First-principles data

Compound  Symmetry  System  Theory  Remark  Result
double perovskite MgLa2GeO6  -  -2% isotropic strain within the (0001) plane  GGA-PBEsol  doubtful  directionally averaged hole effective mass (harmonic mean) 1.683 m₀
Ba4Hf3TiO12  Amm2  -  SevenNet-l3i5 (machine-learned potential)  without LO-TO splitting  highest optical phonon frequency at Γ 698 1/cm